Computed values

We ran r2SCAN+rVV10 on C13H22B2N2Zn [No. 2] and found that its elastic modulus c24 is -0.2 GPa, its elastic modulus c25 is -0.5 GPa, its elastic modulus c26 is 3.6 GPa, its elastic modulus c34 is -0.8 GPa, its elastic modulus c35 is -0.8 GPa and its elastic modulus c36 is -1.8 GPa.